Simulation summary

[HSE06+D3] Mg2Al2Se3Te2 in P-3m1, trigonal: a-axis length = 4.026 Å, c lattice constant = 16.63 Å, density = 4.230 g/cc, average nearest-neighbor distance = 2.512 Å
[AM05] Ta4RuAu in P4/mmm, tetragonal: near-Fermi-level density of states (DOS, window half-width ≈ 0.2 eV) = 1.016 states/eV per atom
[GGA-PBEsol] Ga6AlN2As5 in Cm, monoclinic, -2.4% strain applied along the [010] axis: strain energy per atom = 4.286 meV/atom, σ (uniaxial, tension positive) = -3.068 GPa
[r2SCAN+rVV10] CoPtSe4 in C2/m, monoclinic: V/N = 19 A^3/atom
[PBEsol+DMFT] Cu3NiTe4 in P-43m, cubic, in the unit cell of Cu3ZnTe4: largest long-lived d-shell local moment in the paramagnetic state = 0.155 μ_B, largest instantaneous d-electron local moment = 1.041 μ_B, quasiparticle mass enhancement factor m*/m_b = 1.196
[MACE-MPA-0 (machine-learned potential)] HgCd3S3Te in P3m1, trigonal, in the unit cell of HgMg3S3Te: C44 = 7.20 GPa, Poisson's ratio (Voigt–Reuss–Hill average) = 0.437, speed of sound (longitudinal, polycrystalline) = 3.470 km s⁻¹, transverse sound velocity v_t of the polycrystalline aggregate = 1.164 km s⁻¹, Debye temperature derived from elastic moduli = 131.5 K
[r²SCAN] Zn2PAs3 in Cmc21: computed E_g^dir = 0.776 eV
[GGA-PBEsol] Nb2FeIr in P4/mmm, tetragonal, in the unit cell of Hf2FeIr: near-Fermi-level density of states (DOS, window half-width ≈ 0.2 eV) = 1.058 states/eV per atom, average Fermi velocity = 3.758 10⁵ m/s, spin polarisation in the vicinity of the Fermi level = 21.30 %, max. atomic spin moment m_s = 2.064 μ_B, orbital magnetic moment of the most magnetic element = 0.060 μ_B
[r²SCAN] Mg2HfGeO6 in R3, R3 order with 100% unlike pairs: energy measured from that of the R3 ordering with an unlike-pair fraction of 46% = -2.028 meV/atom
[HSE] BaSrCrNbO6 in F-43m, cubic, spin-polarized, FM: computed band-gap energy = 3.3 eV
[HSE] Sn4BiAs2 in P1: V/N = 31 A^3/atom
[GGA-PBEsol] Mo2WCo5Ni4 in Pmm2, orthorhombic: density = 11.09 g/cc, average nearest-neighbor distance = 2.480 Å, a-axis length = 3.526 Å, lattice parameter b = 3.628 Å, c lattice constant = 10.60 Å, average distance from the Mo site to its 12 nearest neighbors = 2.522 Å
[r²SCAN] LiAgSc2Se4 in I-4: formation energy per atom = -1.4 eV per atom
[PBEsol+DMFT] ReNi5Al in P4/mmm, tetragonal, in the unit cell of MnNi5Al: largest long-lived d-shell local moment in the paramagnetic state = 0.089 μ_B, largest instantaneous d-electron local moment = 1.055 μ_B, quasiparticle mass enhancement factor m*/m_b = 1.214
[r²SCAN] AlNi in C2/m, monoclinic, (001)-plane biaxial strain: +3%: maximum distance from Ni to its first-shell neighbors = 2.859 Å, strain component in the direction normal to (001) = -1.746 %
[PBEsol+SOC] Na2ScTiO4 in P2/m, monoclinic: computed band-gap energy = 0.0 eV